Simulation summary

germanium vacancy near the interface of SiO₂ with the (001) surface of relaxed Si₀.₂₅Ge₀.₇₅, 4.7 Å into Si₀.₂₅Ge₀.₇₅ from interface no. 2, site having 3 Ge and 1 Si atoms as bonding partners by r2SCAN meta-GGA (remark: one site in one model; shallow levels aren't counted; includes a wider rearrangement of the stack; a broken-symmetry spin state) => stable charge state at the VBM of Si₀.₂₅Ge₀.₇₅ -1 e, stable charge state at the CBM of Si₀.₂₅Ge₀.₇₅ -2 e